DFT results

Within r2SCAN+rVV10, an unsupported (001) thin film of I41/amd anatase TiO2 with a thickness of 6 metal-atom layers (2×2 cell, with 1 NH3 taken up on each face per 57 Å² cell) (remark: not checked against measurements; sensitive to the arrangement of H) is found to have a vacuum-level difference ΔE_vac between the two sides (absolute value) of 0.00 eV and a Δ(E_vac − E_VBM) relative to the bare film (bulk VBM, mean of the two faces) of 0.88 eV.

Within r2SCAN+rVV10, planar-constrained hexagonal h-GaN with 12.5% of the cations replaced by B (stress-free, one quasi-random Ga42B6N48 cell) is found to have a cell volume per cation of 21.94 Å³ and a c/a of 1.600.

Be migration by the interstitial mechanism in β-Ga2O3 [C2/m] (path: the lowest for long-range travel along one line, charge +2) was studied in DFT (r2SCAN) (remark: not checked against measurements), where its lowest eigenvalue of the saddle-point elastic dipole tensor relative to the orientation-averaged ground state (positive for lattice expansion) equals -1.5 eV, its intermediate principal value of the saddle-point elastic dipole tensor relative to the orientation-averaged ground state (positive = expansive) equals 1.7 eV and its largest principal value of the saddle-point elastic dipole tensor relative to the orientationally averaged ground-state dipole tensor (positive for lattice expansion) equals 6.0 eV.

interstitial O in amorphous InGaZnO4 of low density (5.53 g/cm³) (at a site where it rests at charge 0 as a peroxide ion, with O bonded to Zn at 2.06 Å, Ga at 2.23 Å, In at 2.43 Å, and O bonded to Zn at 2.03 Å, In at 2.19 Å, Fermi level at the conduction band minimum, against ½O2) was studied in HSE06 (relaxed in HSE06) (remark: a learned potential made the glass; not checked against measurements, and a related check on crystals missed; one site in one model), where its formation energy in charge state -1 equals -0.06 eV and its formation energy in charge state -2 equals -1.03 eV.

Within CCSD(T)//PBE0-D3(BJ), the gas-phase reaction ReF5 → ReF4 + F is found to have a bond dissociation enthalpy at 298 K of 379.4 kJ mol⁻¹.

Within harmonic transition-state theory on optB88-vdW//rev-vdW-DF2, B–N bond cleavage in adsorbed BN, leaving B* and N*, on CoAl(110) with mixed Al/Co termination (remark: the same calculation in rev-vdW-DF2 missed its lab check on barriers) is found to have a log10 of the forward rate coefficient in s⁻¹ at 200 °C of -2.6, a log10 of the forward rate coefficient in s⁻¹ at 300 °C of 0.2, a log10 of the forward rate coefficient in s⁻¹ at 400 °C of 2.1 and a log10 of the reverse reaction rate per site in s⁻¹ at unit coverages and 300 °C of 2.1.

The reaction Si3H8(g) → SiH(SiH3)2* + H* (dissociative adsorption) at the two atoms of one dimer (bare Si and bare Si) on otherwise Cl-terminated Si(001)-(2×1) (2.36 nm² cell) was studied in transition-state theory on r2SCAN+rVV10 (remark: this method missed its lab check on barriers), where its decadic logarithm of the rate of passage over the barrier (s⁻¹ per empty site) starting from gas at 1 Torr and 400 °C equals 4.1, its decadic logarithm of the rate of passage over the barrier (s⁻¹ per empty site) starting from gas at 1 Torr and 600 °C equals 3.3, its decadic logarithm of the rate of passage over the barrier (s⁻¹ per empty site) starting from gas at 1 Torr and 800 °C equals 2.9, its decadic logarithm of the rate of passage over the barrier (s⁻¹ per empty site) starting from gas at 1 Torr and 1000 °C equals 2.7, its log10 k for the surface reaction of the adsorbed reactant (k in s⁻¹, 400 °C) equals 11.3 and its log10 k for the surface reaction of the adsorbed reactant (k in s⁻¹, 600 °C) equals 11.6.

Within RPBE//r2SCAN+rVV10, a rearranged form of amorphous SiO2 with OH, after replacing 0.7 OH per nm² by Cl (1.45 nm² cell) (remark: one patch of a glass that a learned potential made) is found to have a vacuum potential energy step change from the unmodified surface, relative to the deep-slab potential of 0.11 eV.